Task: estimate the r2SCAN result for the (110) surface of Bi2Ge2O7 in C2/m (11.3 Å film).
Answer: surface energy 0.49 J/m2

Q: What does HISS give for a neutral oxygen vacancy defect (4-fold site) in rhombohedral LiNi2IO6 in R3 (40-site supercell)?
A: The theoretical widest gap near the Fermi level is 1.698 eV, the theoretical gap between filled and empty levels is 1.698 eV, the net spin moment of the cell is 0.000 μB and the largest spin moment on one atom is 1.732 μB.

Task: estimate the HISS result for a (10-11)-oriented surface of rhombohedral Au4Zn in R-3m (d_slab = 5.0 Å).
Answer: theoretical band gap 0.00 eV

Task: estimate the r2SCAN result for a substitutional lead impurity at the aluminum site in orthorhombic AgAlSSe in I2_12_12_1 (sublattice concentration 1/8).
Answer: lattice constant a 5.765 Å, lattice constant b 5.992 Å, lattice constant c 10.89 Å, mean distance from the doped site to its 4 nearest neighbours 2.727 Å and change in volume per atom 3.056 %

Task: estimate the PBEsol result for a (11-20)-oriented surface of NiAs-type aluminium phosphide in P6_3/mmc (d_slab = 8.9 Å).
Answer: surface energy 1.13 J/m2

Task: estimate the HSE06 result for Fe substituting for Al in Nb2AlC MAX phase in P63/mmc (12.5% Fe) (remark: doubtful).
Answer: net spin moment of the cell 3.478 μB

Task: estimate the r2SCAN result for a neutral zinc vacancy defect in orthorhombic Cd3ZnO4 in Cmmm (32-atom host supercell, chemical potentials taken from the elemental phases).
Answer: formation energy 4.54 eV

Task: estimate the r2SCAN result for a (11-20) film of WTi2VC4 (with a thickness of about 8 Å).
Answer: density of states within about 0.2 eV of the Fermi level 0.368 states/eV per atom